First-principles data

compound; symmetry; method; Vzz(Mg) [×10²¹ V/m²]; η of the EFG at Mg; size of the Mg NMR quadrupolar coupling CQ [MHz]; highest-frequency Mg NQR line [MHz]; Vzz(Al) [×10²¹ V/m²]; η of the EFG at Al
Mg2AlSi2; P4/mbm; r²SCAN; 0.52; 0.24; 2.50; 0.741; 1.21; 0.00